Simulation summary

Crystal; Case; Theory; Remark; ΔE_ads of the co-adsorbed reactant pair (negative if favorable) [eV]; Relative energy of the separated products (separated reactants = 0) [eV]; Energy of reaction for the most favourable site examined, with reactants and products at infinite separation [eV]; Reaction energy before product desorption (relative to isolated reactants) [eV]
bare α-quartz SiO2(0001) reconstructed into surface Si–O–Si bridges; "etch step (*O)3SiF + HF(g) + H2O(g) → (*O)2SiF2 + *OH + H2O(g) (HF breaking the Si-O back bond, with H2O as the proton's relay; once the site has reacted with 1 HF), 1.44 nm² cell"; rev-vdW-DF2//r2SCAN+rVV10; not checked against measurements; -0.81; 0.18; -0.34; -0.30